First-principles data

## Al1 As1 Bi2 Ga3 P1 (Pmm2, orthorhombic)
BEEF-vdW results
energy of mixing from Ga3AlPAs3 and Ga3AlPBi3 in the Pmm2 structure: 57.05 meV/atom